We ran DFT (r2SCAN) on CuV2O6 [C2/c] and found that its Cu-projected ⟨ω_ph⟩ is 193 cm⁻¹, its V-projected ⟨ω_ph⟩ is 401 cm⁻¹ and its O-projected ⟨ω_ph⟩ is 428 cm⁻¹.
When BeGeAsP [Cc] is calculated with DFT (r2SCAN), the Be-projected ⟨ω_ph⟩ is 499 cm⁻¹, the Ge-projected ⟨ω_ph⟩ is 202 cm⁻¹, the As-projected ⟨ω_ph⟩ is 187 cm⁻¹ and the P-projected ⟨ω_ph⟩ is 313 cm⁻¹.
We ran DFT (r2SCAN) on zinc-blende SnGe and found that its Sn-projected ⟨ω_ph⟩ is 129 cm⁻¹ and its Ge-projected ⟨ω_ph⟩ is 174 cm⁻¹.
We ran r²SCAN+rVV10 on rhombohedral BSe (boron monoselenide) [R-3m, rhombohedral] and found that its B-projected ⟨ω_ph⟩ is 622 cm⁻¹ and its Se-projected ⟨ω_ph⟩ is 196 cm⁻¹.